DFT results

PBE+D3(BJ) predicts that BiSb$_3$S$_3$Te$_3$ (Cm) has a m$_e$* of 0.23 m0.
DFT (LDA) gives Cd$_2$ZnTe$_3$ (Pm) a m$_e$* of 0.05 m0.